[r2SCAN+rVV10] a free-standing (011) film of 8 cation layers cut from polar orthorhombic (Pca21) ZrO2, polar axis c, in-plane lattice relaxed, with areas as cut, bare, faces named by its polarization as cut (remark: this method missed its lab check; the film left that phase as it relaxed, and what it became depends on the search): interlayer relaxation between cation layers 1 and 2 relative to the bulk (numbered from the positive polar surface) = -39.0 %, interlayer relaxation between cation layers 2 and 3 relative to the bulk (numbered from the positive polar surface) = 45.6 %, interlayer relaxation between cation layers 3 and 4 relative to the bulk (numbered from the positive polar surface) = -31.7 %, interlayer relaxation between cation layers 4 and 5 relative to the bulk (numbered from the positive polar surface) = 41.5 %, interlayer relaxation between cation layers 5 and 6 relative to the bulk (numbered from the positive polar surface) = -31.6 %, interlayer relaxation between cation layers 6 and 7 relative to the bulk (numbered from the positive polar surface) = 45.6 %
[r2SCAN+rVV10] free-standing HfO2 slab (parent phase: antipolar orthorhombic Pbca, orientation: (001), cation layers: 5), indices based on a 10.0 × 5.2 × 5.0 Å unit cell, bare surfaces (remark: this method missed its lab check): (d_1,2 − d_bulk)/d_bulk for cation planes numbered from the surface (mean over both sides of the slab) = -9.8 %, (d_2,3 − d_bulk)/d_bulk for cation planes numbered from the surface (mean over both sides of the slab) = 1.9 %
[r2SCAN+rVV10] a free-standing (110) film of 6 cation layers cut from tetragonal (P42/nmc) Hf0.5Zr0.5O2, indexed on a 3.6 × 3.6 × 5.2 Å cell, Hf and Zr in alternate planes, with 3 H2O taken up on each face per 26 Å² cell (remark: not checked against measurements; some molecules are loosely bound and turn easily; sensitive to the arrangement of H): bulk-referenced out-of-plane strain between cation planes 1 and 2 (labeled from the higher-vacuum-level side) = 0.0 %, bulk-referenced out-of-plane strain between cation planes 2 and 3 (labeled from the higher-vacuum-level side) = -0.3 %, bulk-referenced out-of-plane strain between cation planes 3 and 4 (labeled from the higher-vacuum-level side) = 0.1 %, bulk-referenced out-of-plane strain between cation planes 4 and 5 (labeled from the higher-vacuum-level side) = -0.2 %, bulk-referenced out-of-plane strain between cation planes 5 and 6 (labeled from the higher-vacuum-level side) = 0.0 %